r2SCAN predicts that As substituting for O in rutile SnO2 in P42/mnm (6.25% As) has a lattice constant a of 4.882 Å, a lattice parameter c of 3.258 Å, an average distance from the dopant site to its 3 nearest neighbors of 2.443 Å and a relative change in volume per atom of 6.981 %.
HISS predicts that a (110)-oriented MgC₂ surface in P4₂/mnm (5.5 Å slab) has a computed direct gap E_g,dir of 5.123 eV.
r2SCAN gives Ga₇HgP₄As₄ in P1 (middle pair) a lattice constant a of 9.632 Å, a b-axis length of 9.689 Å, a lattice parameter c of 9.612 Å and a shortest Hg···Hg pair distance d_min of 4.014 Å.
r2SCAN predicts that Mn2Ga2Sn in P-3m1 has an atomic volume of 17.6 Å³ per atom.
r2SCAN predicts that a Rh-on-Ag substitution in tetragonal AgInS₂ (on 1 of 8 sublattice sites) has a lattice constant a of 5.884 Å, a lattice parameter c of 11.26 Å, an average distance from the dopant site to its 4 nearest neighbors of 2.395 Å and a relative change in volume per atom of -0.977 %.
PBEsol predicts that Ag₄Cu₅ in P-1 (remark: without LO-TO splitting) has a highest-frequency Γ mode without LO–TO splitting of 212 1/cm.
r2SCAN+SOC gives a Zn-on-Au substitution in NbAu₂ in P6/mmm (on 1 of 18 sublattice sites) a mean density of states in a window of roughly ±0.4 eV centred on E_F of 0.422 states/eV per atom.
HSE06 gives ZnAs₄ in P2₁/c (remark: doubtful: it includes the strain energy of another functional's geometry) a formation energy of -0.09 eV atom⁻¹.